compound; system; theory; result
gaseous In(O)H⁻; doublet, anion of: hydridooxoindium; ωB97X-D3(BJ); "d(In–O) 1.917 angstrom; d(In–H) 1.834 angstrom; H–In–O valence angle 123 degrees"
gaseous In(acac)3; name: tris(acetylacetonato)indium; ωB97X-D3(BJ); "In–O distance (center to ligand) 2.135 angstrom; O-In-O bond angle (min.) 86 degrees; largest O–In–O bond angle 176 degrees"
the first transition state in the aqueous cleavage of the In-O bond of In(OH)F(H2O)-OIn(OH)2(H2O) (a cluster model of In2O3) by HF2⁻; "3 further explicit waters, etchant at 1 mol/L, a path on which the metal first binds the new group; at this point: In-F forms and In-O breaks"; B3LYP-D4/C-PCM; "r(In–O_leaving) 2.139 angstrom; modulus of the imaginary frequency ω_i 127 cm^-1; r(In–F, forming) 2.582 angstrom; attack angle relative to the bond to the leaving group 82 degrees"
second transition state in the aqueous cleavage of the In-O bond of [In(OH)3-OSi(OH)3]⁻ (a cluster model of a silicate of In) by H3PO4; "3 further explicit waters, etchant at 1 mol/L, a path on which the metal first binds the new group; at this point: H transfer"; B3LYP-D4/C-PCM; "r(In–O_leaving) 2.241 angstrom; modulus of the imaginary frequency ω_i 740 cm^-1"
first transition state in the aqueous cleavage of the In-O bond of In(OH)2(H2O)-OSi(OH)3 (a cluster model of a silicate of In) by HF; "3 further explicit waters, etchant at 1 mol/L, a path on which the metal first binds the new group; at this point: In-F forms"; B3LYP-D4/C-PCM; "r(In–O_leaving) 2.056 angstrom; modulus of the imaginary frequency ω_i 114 cm^-1; r(In–F, forming) 2.762 angstrom; attack angle relative to the bond to the leaving group 82 degrees"
transition state in the aqueous cleavage of the In-O bond of In(OH)2(H2O)-OSi(OH)3 (a cluster model of a silicate of In) by acid hydrolysis with H3O⁺; "3 further explicit waters, etchant at 1 mol/L, hydrolysis; at this point: In-O breaks"; B3LYP-D4/C-PCM; "r(In–O_leaving) 2.782 angstrom; modulus of the imaginary frequency ω_i 69 cm^-1"
third transition state in the aqueous cleavage of the In-O bond of In(OH)2(H2O)-OSi(OH)3 (a cluster model of a silicate of In) by HF; "3 further explicit waters, etchant at 1 mol/L, a path on which the metal first binds the new group; at this point: In-O breaks"; B3LYP-D4/C-PCM; "r(In–O_leaving) 2.983 angstrom; modulus of the imaginary frequency ω_i 61 cm^-1"